DFT results

MgZn4O5 [Imm2], Fe substituting for Zn (site 2 of 2), 12.5% Fe / r2SCAN (remark: doubtful: the moment doesn't fit the electron count, so bands are partly filled on this k-mesh) / total spin moment per cell 4.281 μB / maximum spin magnetic moment on a single atom 3.703 μB
monoclinic SnGe2Si3N8 [Pm, #6], point defect Ga(Ge) (site 1 of 2), 1-in-4 replacement / PBE (remark: doubtful) / total spin moment per cell 0.000 μB / maximum spin magnetic moment on a single atom 0.000 μB
cubic Ca3PI3 [I4_132, #214], point defect Te(I), 1-in-12 replacement / LAK / total spin moment per cell 1 μB / maximum spin magnetic moment on a single atom 0.277 μB
BN [P-6m2], C substituting for N (site 2 of 2), 7.14% C / rev-vdW-DF2 / total spin moment per cell 0.916 μB / maximum spin magnetic moment on a single atom 0.258 μB
coesite (silica), point defect B(Si) (site 2 of 2), 1-in-8 replacement / PBE / total spin moment per cell 1 μB / maximum spin magnetic moment on a single atom 0.208 μB
trigonal indium gallium nitride InGa3N4 [P3m1, #156], neutral point defect V(N) (site 3 of 4), supercell size: 32 atoms / HSE06 (remark: doubtful) / total spin moment per cell 0.500 μB / maximum spin magnetic moment on a single atom 0.066 μB
Mo2S2SeTe [P3m1], neutral Mo-on-Se antisite, 24-atom cell / rev-vdW-DF2 / total spin moment per cell 1.999 μB / maximum spin magnetic moment on a single atom 1.559 μB
Sn3Si3N8 [P-6], Bi substituting for Si, 1 in 6 / r2SCAN (remark: doubtful: the k-mesh, or the interpolation on it, may be too coarse) / total spin moment per cell 0.333 μB / maximum spin magnetic moment on a single atom 0.077 μB
BiSbSe3, point defect Ti(Bi) in a sheet, 1-in-4 replacement / PBE (remark: doubtful: the moment doesn't fit the electron count, so bands are partly filled on this k-mesh) / total spin moment per cell 0.778 μB / maximum spin magnetic moment on a single atom 0.573 μB
orthorhombic tantalum pentoxide (Ta2O5) [Cmmm, #65], point defect Mo(Ta), 1-in-8 replacement / PBE / total spin moment per cell 1 μB / maximum spin magnetic moment on a single atom 0.774 μB
trigonal Mg2AsI [P3m1, #156], neutral point defect V(I), supercell size: 36 atoms / PBEsol (remark: doubtful: the moment doesn't fit the electron count, so bands are partly filled on this k-mesh) / total spin moment per cell 0.749 μB / maximum spin magnetic moment on a single atom 0.046 μB
triclinic Ge11Si [P1, #1], neutral point defect V(Ge) (site 5 of 11), supercell size: 24 atoms / LDA / total spin moment per cell 0.000 μB / maximum spin magnetic moment on a single atom 0.000 μB